Calculated properties

Calculations on the Mg-Y-Pd compound MgYPd2 in Fm-3m, no. 225 with SCAN+rVV10 yield a volume per atom of 18.5 A^3/atom.